First-principles data

At the DFT-PBEsol level, a palladium-for-cobalt substitution (site 2 of 4) in InCo8Zr3 (P3m1) (1 in 24) shows a DOS near E_F (about ±0.4 eV) of 1.241 states/eV per atom, a spin polarization near the Fermi level of -25.95 %, a total spin moment m_s of the cell of 13.7 μ_B and a largest local spin magnetic moment μ_spin of 0.781 μ_B. At the DFT-PBEsol level, Au3NiAs8 (R-3) shows a DOS near E_F (about ±0.4 eV) of 0.416 states/eV per atom, an isotropic shear modulus μ (Hill approximation) of 46.14 GPa, a modulus of elasticity (Hill average) of 121.9 GPa, an elastic tensor component C11 of 174.3 GPa, an elastic tensor component C12 of 80.40 GPa and an elastic tensor component C13 of 89.12 GPa. At the DFT-PBEsol level, neutral yttrium on the platinum site in AgPtY2 (P4/mmm) (32-atom cell) shows a DOS near E_F (about ±0.4 eV) of 0.749 states/eV per atom. At the r2SCAN-L level, a neutral vacant gold site (site 3 of 3) in Au5Hf3 (P4/mmm) (32-atom cell) shows a DOS near E_F (about ±0.4 eV) of 0.555 states/eV per atom. At the DFT (LDA) level, Sc2Co3Cu2Au2 (Fmm2) shows a DOS near E_F (about ±0.4 eV) of 0.832 states/eV per atom, a spin polarization near the Fermi level of -34.39 % and a largest local spin magnetic moment μ_spin of 1.177 μ_B. According to DFT (LDA), ordered Hf0.5Zr0.5Cr2 (F-43m) has a DOS near E_F (about ±0.4 eV) of 0.802 states/eV per atom. At the MS1 level, In3Ca9O2 (P-3m1) shows a DOS near E_F (about ±0.4 eV) of 0.657 states/eV per atom. At the DFT-r2SCAN level, a neutral vacant scandium site (8-fold site) in Cu2HfSc3 (P4/mmm) (24-atom cell) shows a DOS near E_F (about ±0.4 eV) of 0.915 states/eV per atom. According to BLYP, CrTiC (P-62m) has a DOS near E_F (about ±0.4 eV) of 0.649 states/eV per atom, a spin polarization near the Fermi level of -29.59 % and a largest local spin magnetic moment μ_spin of 1.035 μ_B. At the MS-B86bl level, SnTiZr (P-62m) shows a DOS near E_F (about ±0.4 eV) of 0.741 states/eV per atom. According to HISS, GaInZn2Sr (I4mm) has a DOS near E_F (about ±0.4 eV) of 0.297 states/eV per atom. According to r2SCAN+D3(BJ)-ATM+SOC, MoNb4CN4 (P3m1) has a DOS near E_F (about ±0.4 eV) of 0.167 states/eV per atom. At the MS-B86bl level, a lanthanum-for-strontium substitution in FeSrB (P4/nmm) (1 in 8) shows a DOS near E_F (about ±0.4 eV) of 0.610 states/eV per atom, a spin polarization near the Fermi level of -30.75 %, a total spin moment m_s of the cell of 6.9 μ_B and a largest local spin magnetic moment μ_spin of 0.968 μ_B. According to DFT-HSE06, RbF2 (I4/mmm) has a DOS near E_F (about ±0.4 eV) of 0.833 states/eV per atom. According to r2SCAN+SOC, a tellurium-for-antimony substitution in SnCu2SrSb2 (P-3m1) (1 in 8) has a DOS near E_F (about ±0.4 eV) of 0.210 states/eV per atom. At the DFT (LDA) level, Ba2CuZnO4 (P4/mmm) shows a DOS near E_F (about ±0.4 eV) of 0.107 states/eV per atom. At the rVV10 level, Ti2Sn3SSe9 (P1) shows a DOS near E_F (about ±0.4 eV) of 0.401 states/eV per atom. According to r2SCAN+SOC, Au2RhSc (P4/mmm) has a DOS near E_F (about ±0.4 eV) of 0.170 states/eV per atom. According to DFT-r2SCAN, PdLaMgSi2 (I-4m2) has a DOS near E_F (about ±0.4 eV) of 0.254 states/eV per atom. According to DFT-r2SCAN, Mn2Ni10Al3Ga (Amm2) has a DOS near E_F (about ±0.4 eV) of 0.667 states/eV per atom, a spin polarization near the Fermi level of -23.69 % and a largest local spin magnetic moment μ_spin of 3.723 μ_B. According to OFR2, neutral zirconium on the gallium site in GaIrZr4 (P4/mcc) (24-atom cell) has a DOS near E_F (about ±0.4 eV) of 1.157 states/eV per atom. According to DFT-HSE06, AlGa7N5As3 (Cm) has a DOS near E_F (about ±0.4 eV) of 0.055 states/eV per atom. At the HISS level, Zn2Au5CuY8 (I4/mmm) shows a DOS near E_F (about ±0.4 eV) of 0.454 states/eV per atom. At the r2SCAN+SOC level, Ta substituting for Rh in Ti2Rh (I4/mmm) (1 in 9) shows a DOS near E_F (about ±0.4 eV) of 0.853 states/eV per atom.